Calculated properties

Formula	Symmetry	Theory	Effective mass of electrons [m0]
tetragonal Ca3BeN2O	P4/mmm	PBEsol	0.34